Simulation summary

compound & space group & theory & compression modulus [GPa] & expt. \\
\hline
sodium metaniobate & Pc & DFT (r2SCAN) & 109 & NaNbO3 (Pbcm): bulk modulus 157.5 GPa (298 K) \\
TlPbF3 & Pnma & r²SCAN+rVV10 & 44 & - \\
Cd₂SbI & I-42d & r²SCAN+rVV10 & 29 & - \\
LiY₃MgAs₄ & R3m & r²SCAN+rVV10 & 74 & - \\
HgTe₃ & Im-3m & r²SCAN+rVV10 & 56 & - \\
RbSnBi & P6₃mc & DFT (r2SCAN) & 21 & - \\
CaPr₂YZn₂ & P4/mmm & DFT (r2SCAN) & 37 & - \\
Ni6CrO8 & Fm-3m & r²SCAN+U & 183 & - \\
Rb₂CuOsO₆ & I4/mmm & r²SCAN+U & 70 & - \\
Ti₅ON₄ & P6₃/mmc & DFT (r2SCAN) & 279 & - \\
CdGa₂SnP₄ & I-4 & r²SCAN+rVV10 & 78 & - \\
lanthanum gallium garnet & Ia-3d & DFT (r2SCAN) & 161 & - \\
GaGeAs₂ & P-3m1 & r²SCAN+rVV10 & 46 & - \\
NbCoPb & F-43m & DFT (r2SCAN) & 157 & - \\
Re₈CuAl₅ & P4mm & DFT (r2SCAN) & 255 & - \\
Na₂NbSe₃ & C2/m & r²SCAN+rVV10 & 45 & - \\
Ba2CaAgHf3TaO12 & P1 & DFT (r2SCAN) & 156 & - \\
CdGa2GeAs4 & I-42m & r²SCAN+rVV10 & 69 & - \\
zinc aluminum sulfide & I-4 & DFT (r2SCAN) & 52 & - \\
ZrW₂N₄ & Cc & DFT (r2SCAN) & 275 & - \\
sodium cuprate(III) & C2/m & r²SCAN+rVV10 & 78 & - \\
MgZnSiO₄ & R3 & DFT (r2SCAN) & 127 & - \\
ZnMn₃O₇ & R-3 & DFT (r2SCAN) & 118 & - \\
BaAl4SnTe8 & C2 & DFT (r2SCAN) & 17 & - \\